Simulation summary

We ran rev-vdW-DF2 on the reaction H2* + F* → HF* + H* on Mo(110) precovered with 7.1 F per nm² (1.12 nm² cell) (remark: this method missed its lab check on clean surfaces' barriers; the layer rearranges into a higher form than its reference, and a lower one may exist; an adsorbed state may be short-lived) and found that its reverse activation barrier from the separately adsorbed products is 0.43 eV.